Formula	Symmetry	Case	Method	Remark	Ionization energy [eV]
(10$\bar{1}$0)-oriented α-uranic oxide surface	P$\bar{3}$m1	19.5-Å-thick slab	N12-SX	-	8.38
ordered PtS$_{0.5}$Se$_{1.5}$	-	neutral platinum-site vacancy (V$_\text{Pt}$) (next to 2 S and 4 Se) in a sheet, simulation box of 24 atoms	GGA-PBEsol	-	5.27
(100)-oriented CsRbCaCl$_4$ surface	I4mm	8.0-Å-thick slab	HSE	-	6.80
(11$\bar{2}$0)-oriented BaZrPd$_2$Sb$_2$ surface	P$\bar{3}$m1	9.1-Å-thick slab	r²SCAN	-	3.56
(110)-oriented K$_2$LiGaAs$_2$ surface	Cmce	4.8-Å-thick slab	r²SCAN+rVV10+SOC	-	3.18
(100)-oriented ordered CdS$_{0.5}$Te$_{0.5}$ surface	Pmn2$_1$	13.1-Å-thick slab	PBEsol+D3	-	5.57
Cu2HgSiS3Se	Cm	(010) surface, 15.5 Å film	r²SCAN+D3(BJ)	-	5.64
(100)-oriented RbNaS surface	P4/nmm	7.0-Å-thick slab	SCAN	-	3.81
ordered AuBr$_{0.5}$I$_{0.5}$	P4$_2$cm	2D sheet, 1 monolayer	r²SCAN	doubtful	4.99
silver aluminium oxide (AgAlO$_2$)	-	(100) surface slab, about 11 Å thick, with gold in place of the outermost silver	r²SCAN	-	6.26
BeZnTe2	I-42d	(110) surface, 6.2 Å film	r²SCAN	-	5.62
(010)-oriented BaHOCl surface	Pnma	7.1-Å-thick slab	TASK	-	5.62